ScAlN2 (space group P4/mmm); DD-r²SCANH; calculated VBM–CBM gap: 1.79 eV
HfZrSnC (space group P-3m1); HSE06; atomic volume: 17.6 Å^3/atom
rhombohedral Be₃MgSeTe₃ (space group R3m, No. 160); HSE06; m_e*: 0.38 m_e
orthorhombic MgCdZn₂O₄ (space group Cmmm, No. 65); SevenNet-0 (machine-learned potential); formation energy per atom: -1.57 eV/atom
orthorhombic GaAl₃N₃As (space group Amm2, No. 38); OFR2; electronic DOS in a window of about ±0.2 eV centered on the Fermi energy: 0.082 states/eV per atom
tetragonal CrFe₄ (space group I4/mmm, No. 139); PET-OMat-S (machine-learned potential); bulk modulus K: 141 GPa
hexagonal Nb₂CSb (space group P6₃/mmc, No. 194), keeping the Hf₂CSb lattice; SCAN; electronic DOS in a window of about ±0.2 eV centered on the Fermi energy: 0.707 states/eV per atom
Heusler VCo₂Al; RPA@PBEsol (remark: doubtful: it includes the strain energy of another functional's geometry); formation energy per atom: -0.39 eV/atom